Computed values

With transition-state theory with Eckart tunneling on ωB97M-V//ωB97X-D3(BJ), we obtain for the gas-phase protolysis Ir(EtCp)(CO)2 + CH3OH → Ir(CH3O)(CO)2 + EtCpH (EtCpH: 1-ethylcyclopentadiene) (remark: this method missed its lab check on rates; part of the path wasn't followed, so the barrier may be higher) a log10 of the reaction efficiency k/k_coll at 100 °C in the high-pressure limit of -22.4, a log10 of the reaction efficiency k/k_coll at 200 °C in the high-pressure limit of -17.5, a log10 of the reaction efficiency k/k_coll at 300 °C in the high-pressure limit of -15.0 and a log10 of the reaction efficiency k/k_coll at 400 °C in the high-pressure limit of -13.6.
With transition-state theory with Eckart tunneling on ωB97M-V//ωB97X-D3(BJ), we obtain for the gas-phase abstraction Rh(EtCp)(CO)2 + H → Rh(cyclo[C(CHCH3)CHCHCHCH])(CO)2 + H2 (remark: not checked against measurements) a log10 of the reaction efficiency k/k_coll at 100 °C in the high-pressure limit of -5.5, a log10 of the reaction efficiency k/k_coll at 200 °C in the high-pressure limit of -4.9, a log10 of the reaction efficiency k/k_coll at 300 °C in the high-pressure limit of -4.4 and a log10 of the reaction efficiency k/k_coll at 400 °C in the high-pressure limit of -4.1.
With transition-state theory with Eckart tunneling on ωB97M-V//ωB97X-D3(BJ), we obtain for the gas-phase ligand-exchange reaction TiH3I + SiH4 → TiH4 + SiH3I (remark: not checked against measurements) a log10 of the reaction efficiency k/k_coll at 100 °C in the high-pressure limit of -16.2, a log10 of the reaction efficiency k/k_coll at 200 °C in the high-pressure limit of -13.1, a log10 of the reaction efficiency k/k_coll at 300 °C in the high-pressure limit of -11.3 and a log10 of the reaction efficiency k/k_coll at 400 °C in the high-pressure limit of -10.1.
Calculations on the gas-phase abstraction by NH2 from Ni(acetylacetonate)2, giving Ni(CH3C(O)CHC(CH2)O)(acetylacetonate) + NH3 (acac: acetylacetonate) with transition-state theory with Eckart tunneling on ωB97M-V//ωB97X-D3(BJ) (remark: not checked against measurements; a ground state's spin is unsure) yield a log10 of the reaction efficiency k/k_coll at 100 °C in the high-pressure limit of -8.0, a log10 of the reaction efficiency k/k_coll at 200 °C in the high-pressure limit of -7.4, a log10 of the reaction efficiency k/k_coll at 300 °C in the high-pressure limit of -7.0 and a log10 of the reaction efficiency k/k_coll at 400 °C in the high-pressure limit of -6.7.
Calculations on the gas-phase ligand-exchange reaction Ta(CH3O)5 + SiH2Cl2 → Ta(CH3O)4Cl + SiH2ClOCH3 with transition-state theory with Eckart tunneling on ωB97M-V//ωB97X-D3(BJ) (remark: not checked against measurements; overstated, as the saddle lies below the reactants) yield a log10 of the reaction efficiency k/k_coll at 100 °C in the high-pressure limit of -2.4, a log10 of the reaction efficiency k/k_coll at 200 °C in the high-pressure limit of -3.4, a log10 of the reaction efficiency k/k_coll at 300 °C in the high-pressure limit of -4.1 and a log10 of the reaction efficiency k/k_coll at 400 °C in the high-pressure limit of -4.5.
Calculations on the gas-phase ligand-exchange reaction WH3Cl2 + SiH4 → WH4Cl + SiH3Cl with transition-state theory with Eckart tunneling on ωB97M-V//ωB97X-D3(BJ) (remark: not checked against measurements; strong spin-orbit coupling is left out) yield a log10 of the reaction efficiency k/k_coll at 100 °C in the high-pressure limit of -13.8, a log10 of the reaction efficiency k/k_coll at 200 °C in the high-pressure limit of -11.7, a log10 of the reaction efficiency k/k_coll at 300 °C in the high-pressure limit of -10.4 and a log10 of the reaction efficiency k/k_coll at 400 °C in the high-pressure limit of -9.4.